DFT results

With r2SCAN+rVV10 with HSE06 band edges, we obtain for AgMg(110) on La2O3(0001) (A-type sesquioxide structure) an electron barrier of 1.59 eV.